structural model 2 of SiO2 on (001)-oriented Si, Si atom (bonded to 1 H at 1.48 Å, 1 O at 1.62 Å and 2 Si at 2.30 to 2.31 Å; bonded to the added H; 2.3 Å into the Si from the interface) at a regular Si-Si bond with added H (charge 0; spin moment 1 μB; 1.8 Å into the Si from the interface) in a stack by r²SCAN ΔSCF on HSE06 geometries (remark: atoms' shifts narrowly missed their lab check; one small model of the interface; the mean of any spin-split line; atoms move off their sites; the passivant doesn't stay bonded at the defect; the named bond stays whole, and another breaks; the frozen core made Si's shifts 12% too large in test molecules) → Si 2p BE shift (zero at the mean line inside defect-free Si) 0.72 eV